First-principles data

Compound, System, Theory, Remark, "Lowest removal energy found among the sites, with any ligands supplied by the surface [eV]"
"Cl-passivated Ge(111), one Cl per top Ge, with 14.4 nm⁻² O added by adsorption", "removal of one surface atom as GeCl2(g), periodic surface cell, 1.25 nm² in area", RPBE//r²SCAN+rVV10, "not checked against measurements; a rebuilt layer, which a real surface needn't reach; an upper bound", 0.43